First-principles data

## a free-standing (110) film of 12 cation layers cut from tetragonal (P42/nmc) ZrO2, indexed on a 3.6 × 3.6 × 5.2 Å cell, bare
r2SCAN+rVV10 results
remark: not checked against measurements; it may have no barrier to the lower form; only metastable
σ_surf along the 5.08 Å cell vector (tension-positive convention): 3.68 N/m
in-plane surface stress normal to the 5.08 Å lattice vector (positive = tensile): 9.90 N/m
magnitude of the surface stress f_xy (x along the 5.08 Å cell edge): 0.09 N/m